DFT results

[RPBE//rev-vdW-DF2] PH* dissociation to H* and P* on the Si-terminated Mo3Si(110) surface: forward barrier Ea,fwd, referenced to the adsorbed reactant = 0.21 eV
[binary-encounter-Bethe (BEB) theory on Hartree-Fock orbitals with an ωB97M-V threshold] gaseous Sn(GeH3)Cl3, name: trichloro(germyl)tin (remark: not checked against measurements): maximum total electron-impact ionization cross section = 16.6 Å², peak position of the electron-impact ionization cross section = 66 eV
[r²SCAN+rVV10//rev-vdW-DF2] HN(CH3)2 adsorbed on Si-terminated ZrSi2(021) (axes c < a < b) (remark: the same calculation in rev-vdW-DF2 missed its lab check on binding energies): ΔG of adsorption at 200 °C and a pressure of 10 Pa, harmonic adsorbate model = 0.11 eV, ΔG of adsorption at 300 °C and a pressure of 10 Pa, harmonic adsorbate model = 0.37 eV, ΔG of adsorption at 400 °C and a pressure of 10 Pa, harmonic adsorbate model = 0.62 eV
[r²SCAN-D4//ωB97X-D3(BJ)] gas-phase ion-pair formation e⁻ + SiMe3(dmp) → SiMe3⁻ + dmp⁺ (rearranged) + e⁻, dmp: 3-dimethylaminopropyl (remark: not checked against measurements): thermodynamic threshold (T = 0 K) = 7.91 eV
[r²SCAN+rVV10//rev-vdW-DF2] the reaction MoF5* + B* → MoF4* + BF* on Mo(110) precovered with 23.2 B per nm², 1.12 nm² cell (remark: the same calculation in rev-vdW-DF2 missed its lab check on clean surfaces' barriers; an adsorbed state may be short-lived; a ligand has nearly left the adsorbed molecule; the barrier may be too high, as the path starts above the reactants' lowest state; only an estimate, as no saddle converged): reverse activation energy relative to the separately adsorbed products = 2.93 eV
[DFT (r2SCAN)] InGaZnO4 with an amorphous structure, O atom (bonded to 2 In and 1 Ga; 3.08 Å from the defect) at interstitial H (charge +1; as a hydroxyl; nearest metals Zn at 2.5 Å, In at 2.6 Å, Ga at 3.0 Å, In at 3.0 Å and In at 3.2 Å) (remark: not checked against measurements; a learned potential made the glass; includes a lasting rearrangement of the glass; without the cell's charged background, about 0.2 eV higher per unit of positive charge; with the core hole its sign may differ): initial-state ΔBE(O 1s) vs. the O mean in the defect-free film = -0.15 eV, defect-induced initial-state shift in the O 1s binding energy of the same atom = 0.00 eV
[LDA on r²SCAN geometries] Ru (space group P63/mmc), coherent twin boundary on (10-12) (remark: not checked against measurements): fault energy per unit area = 1066 mJ/m²
[hybrid DFT (HSE06)] c-Si, substitutional Bi dopant, net magnetization 0 μB (q = +1), 1 μB (q = 0) (remark: depends on the cell's size): generalized coordinate change ΔQ, charge states +1/0 = 0.26 amu^½ Å, largest single-atom relaxation between charge states +1 and 0 = 0.02 angstrom
[HISS] low quartz (SiO2), substitutional Zr on the Si site, net magnetization 0 μB (q = 0), 1 μB (q = -1) (remark: the same atoms are lower as another defect; such values missed their lab check): vertical optical ionization energy, electron to the conduction band, initial charge state -1 = 2.43 eV, vertical optical emission energy, defect to valence band, charge -1 before capture = 6.55 eV
[ωB97M-V//ωB97X-D3(BJ)] gas-phase dissociative electron attachment e⁻ + LaCl2(OMe) → LaCl(OMe)⁻ + Cl (remark: not checked against measurements): thermodynamic threshold (T = 0 K) = 4.47 eV
[harmonic transition-state theory on RPBE//rev-vdW-DF2] C2H2* decomposition to 2 CH* over silicon-terminated TiSi(210) (axis convention b < c < a): log10 of the rate constant of the forward reaction in s⁻¹ at 200 °C = -0.4, log10 of the rate constant of the forward reaction in s⁻¹ at 300 °C = 2.0, log10 of the rate constant of the forward reaction in s⁻¹ at 400 °C = 3.7, log10 of the site-normalized backward rate constant in s⁻¹ at unit coverages, 300 °C = 4.5, log₁₀ of the surface reaction probability per collision from the gas phase at 300 °C = -0.3
[r²SCAN+rVV10 on rescaled r²SCAN geometries] cubic IrAl (space group Pm-3m, No. 221), O at a vacancy trap on the Ir sublattice, O coordinated by 4 Al and 1 Ir (remark: not checked against measurements; the real crystal is probably full of vacancies, unlike this ideal one): binding energy of interstitial oxygen to the vacancy excluding ZPE (positive for attraction) = 2.85 eV, Eb(O–vacancy) for interstitial O (positive = bound, incl. r²SCAN ZPE) = 2.89 eV
[hybrid DFT (HSE06)] orthorhombic SrPb (space group Cmcm, No. 63), r2SCAN cell and atomic positions, with b > a > c: G/A (ballistic) across (001) = 0.233 ×10¹⁵ S/m², G/A (ballistic) across (100) = 0.195 ×10¹⁵ S/m², G/A (ballistic) across (010) = 0.139 ×10¹⁵ S/m², G/A (ballistic) across (110) = 0.195 ×10¹⁵ S/m², G/A (ballistic) across (101) = 0.226 ×10¹⁵ S/m², G/A (ballistic) across (011) = 0.223 ×10¹⁵ S/m²
[ωB97M-V//ωB97X-D3(BJ)] gaseous YCl2Br, name: bromodichloroyttrium: energy change on structural relaxation of the cation after vertical ionization = -0.76 eV, ΔE_relax (anion, neutral geometry → anion geometry) = -0.12 eV
[r²SCAN+rVV10//rev-vdW-DF2] NH3* + I* → NH2* + HI* on Al-terminated θ-CuAl2(001) (remark: the same calculation in rev-vdW-DF2 missed its lab check; the barrier may be too low, as DFT didn't follow the whole path; a lower minimum lies just before the saddle): ΔE‡ from the separately adsorbed reactants = 2.10 eV
[harmonic transition-state theory on rev-vdW-DF2] dissociation step SiClN(CH3)2(a) → N(CH3)2(a) + SiCl(a) on the Si-terminated C49-TiSi2(021) slab (bulk cell with a < c < b) (remark: this method missed its lab check on barriers): log10 of the rate constant of the forward reaction in s⁻¹ at 200 °C = 10.6, log10 of the rate constant of the forward reaction in s⁻¹ at 300 °C = 11.1, log10 of the rate constant of the forward reaction in s⁻¹ at 400 °C = 11.4, log10 of the site-normalized backward rate constant in s⁻¹ at unit coverages, 300 °C = 7.3
[ωB97X-D3(BJ)] the reactant complex of the gas-phase reaction HfCp2Cl2 + Si(NH2)3 → HfCp2Cl + SiCl(NH2)3, doublet; second reactant: a molecular model of a K centre, which is a threefold Si with an unpaired electron; surface modeled: silicon nitride: interatomic distance R(Hf-Cl) for the bond cleaved during the reaction = 2.52 angstrom, Mayer bond order of the reaction's scissile Hf–Cl bond = 0.81, Si–Cl separation for the bond created by the reaction = 3.01 angstrom, Mayer bond order of the Si–Cl bond formed in the reaction = 0.09
[PBE0-D3(BJ)//ωB97X-D3(BJ)] reaction MoOCl4(g) + e⁻ → MoOCl3⁺(g) + Cl(g) + 2e⁻ (remark: not checked against measurements): thermodynamic threshold (T = 0 K) = 10.70 eV
[PBEsol on HSE06 geometries] bixbyite In2O3 (space group Ia-3), N on O's site, charge +3, spin 1, about C1 symmetry (remark: such values missed their lab check; not corrected for spin contamination): DSS = 28376 MHz, absolute value of the rhombic ZFS parameter E (spin-spin part) = 216 MHz
[PBE0-D3(BJ)] gas-phase reaction SiEt(OMe)3 → SiH(OMe)3 + C2H4 (remark: not checked against measurements): enthalpy change of the reaction at 298 K = 150.3 kJ/mol, ΔS of reaction at T = 298 K and p = 1 bar = 158 J/(mol K)
[r²SCAN+rVV10] 5-layer stack of WSe2 in AbA BcB CaC AcA BaB stacking, stacking sequence read from the bottom up, capital letters denote anions (remark: not checked against measurements): mean electrostatic potential at the atomic positions in layer 5 referenced to that in layer 4 (bottom layer counted first) = 39.7 mV, interlayer electron transfer from layer 4 up to layer 5 = -1.34 ×10¹² cm⁻²
[r²SCAN+rVV10] Br adsorbed on clean Pt(111), coverage 7.5 nm⁻², in-plane supercell area: 0.80 nm2 (remark: a rebuilt layer, which a real surface needn't reach; r2SCAN+rVV10's magnetism here may be an artefact; this method missed its lab check on level shifts): work function = 5.52 eV, ΔΦ relative to the unmodified surface = -0.28 eV
[rev-vdW-DF2] I substituted for one Mo atom 2.3 Å beneath the Mo/Si-terminated tetragonal MoSi2(110) surface, I moves off-site on relaxation (remark: this method missed its lab check on pure metals; a host atom moved far off its site; metastable, as a structure with a displaced host atom lies over 1 eV lower): substitution energy ΔE_sub (I source: HI gas minus 0.5 H2, Mo sink: solid Mo) = 5.38 eV, segregation energy ΔE_seg referenced to a like site 4.6 Å beneath the surface (negative values favour this site) = -2.20 eV
[r²SCAN + Landauer transport] the Σ67 (337)[1-10] symmetric tilt grain boundary in fcc Rh (remark: this method missed its lab check; a lower structure may exist): specific resistance = 0.303 fΩ m², average probability of electron reflection = 41.5 %, areal Landauer conductance = 1.371 ×10¹⁵ S/m²